Compound & Symmetry & System & Method & Result & observed \\
\hline
K3FeAs2O8 & C2/c & - & PBE+U & E$_{f}$ -1.9 eV per atom & - \\
Ga3Al3NAs5 & Pmm2 & -1.6% biaxial strain in the (001) plane & GFN1-xTB (tight binding) & elastic strain energy 3.254 meV per atom; direction-averaged in-plane stress σ$_{ip}$ (positive for tension) -1.611 GPa & - \\
La$_{3}$TiAl$_{2}$O$_{9}$ (lanthanum titanium aluminum oxide) & #123 & uniaxial [110] strain of +2% & PBE & density of electronic states g(E) within roughly 0.4 eV on either side of the Fermi level 0.206 states/eV per atom; spin polarization P close to the Fermi level 30.88 %; largest on-site spin moment 0.516 μ_B; elastic strain energy 3.451 meV per atom; uniaxial tensile stress (negative in compression) 4.904 GPa & - \\
4H-zinc(II) sulfide & - & - & PW91 & calculated direct gap E$_{g}$,dir 2.011 eV & band gap = 3.85 eV (4H) \\
FeNiB2 & Pmn21 & - & PBE & distance from Fe to its farthest first-shell neighbor 2.131 angstrom & - \\
ordered Hg$_{0.25}$Mg$_{0.75}$S & #156 & - & SevenNet-0 (machine-learned potential) & atomic volume 24 Å^3/atom & - \\
Pd6Ge2Si & P-6 & +0.5% biaxial strain in the (0001) plane & SCAN & density of electronic states g(E) within roughly 0.2 eV on either side of the Fermi level 0.205 states/eV per atom & - \\
Cs$_{4}$TiGeCl$_{12}$ & #166 & - & PET-OMat-S (machine-learned potential) & lowest zone-center optical phonon frequency (negative if imaginary) 23.03 cm-1 & - \\